First-principles data

1. Ag2BeSiSe4 in I-4, (101) surface: r2SCAN+rVV10 surface energy 0.5 J/m²
2. rhombohedral CuBa₂O₂Cl(0001) slab in R3̄m, #166: r2SCAN surface energy 0.5 J/m²
3. Fe6AlGe in P4/mmm, (001) surface: r2SCAN surface energy 1.9 J/m²
4. orthorhombic Ti₂PbO₆(110) slab in Pbcn, #60: r2SCAN+rVV10 surface energy 1.3 J/m²
5. cubic V₃Te(310) slab in Pm3̄n, #223: r2SCAN surface energy 1.9 J/m²
6. CoNi3Ge4 in P21/m, (001) surface, no spin: RPBE surface energy 1.2 J/m²
7. monoclinic Pb₂Tl₂Te₃(100) slab in C2/c, #15: r2SCAN+rVV10 surface energy 0.3 J/m²
8. orthorhombic Ti₃MgN₄(201) slab in Cmmm, #65: r2SCAN surface energy 1.4 J/m²